At the r2SCAN level, the (010) surface of CuIn3 (P21/m) (15.8 Å film) shows a vacuum work function of 4.2 eV.